DFT results

V5Pd (C2/m, no. 12), Pd-site Pt (Pt_Pd), 1 in every 4 substituted; PBEsol; density of states within about 0.4 eV of the Fermi level 1.008 states/eV per atom
wolframite-type ScNbO4 (P2/c), Ni substituting for Sc, 1 in 4; PBEsol+U; theoretical gap between filled and empty levels 0.529 eV
GaIn3P3As (Pm, no. 6); HSE06; theoretical band gap 1.03 eV
YbPtGe(010) surface (Pnma, no. 62), slab thickness = 4.4 Å; MACE-MPA-0 (machine-learned potential); surface energy 0.92 J/m²
rubidium hafnium chloride (R-3, no. 148); WC (remark: doubtful: it includes the strain energy of another functional's geometry); formation energy -2.04 eV per atom
In2Ga5GeP2Sb6 (P1, no. 1), widely separated impurity pair; r2SCAN+SOC; density of states within about 0.4 eV of the Fermi level 0.143 states/eV per atom
Ba4Au3Al (Pmm2, no. 25), neutral Al-on-Au antisite defect (Al_Au) (site 2 of 3), 32-atom cell, μ_i = μ_i(pure element); HSE06 (remark: doubtful: it includes the strain energy of another functional's geometry); formation energy 1.24 eV
CaHOAt (C2/m, no. 12), At-site Te (Te_At), 1 in every 8 substituted; PBEsol; lattice constant a 12.44 Å; lattice constant b 4.018 Å; lattice constant c 7.261 Å; mean distance from the doped site to its 2 nearest neighbours 2.897 Å; change in volume per atom -0.647 %
SmZn2Al2(100) surface (I4/mmm, no. 139), slab thickness = 6.2 Å; PBEsol (remark: not the ground state); surface energy 1.29 J/m²
Ba2TiMnSe6 (P-3m1, no. 164); HSE06 (remark: not the ground state; doubtful: it includes the strain energy of another functional's geometry); formation energy -1.41 eV per atom
Ga2Al5N7(001) surface (C2/m, no. 12), slab thickness = 12.8 Å; HSE06; theoretical smallest direct gap 2.984 eV
magnesium selenide (I-43m, no. 217); HSEsol; volume 32.5 Å³ per atom